First-principles data

[RPBE//r2SCAN+rVV10] α-cristobalite SiO2(101) slab terminated by 4.9 single Si–OH groups per nm² of surface, etch step (*CH2)SiF3 + HF(g) → *CH3 + SiF4(g) (HF breaking the last Si-C back bond), 1.63 nm² surface cell (remark: not checked against measurements): initial-state adsorption energy Ead (negative for binding) = -0.37 eV, relative energy of the separated products (separated reactants = 0) = -1.28 eV, energy of reaction from infinitely separated reactants to surface-bound products prior to desorption = -1.21 eV, E_des of the gaseous product = -0.07 eV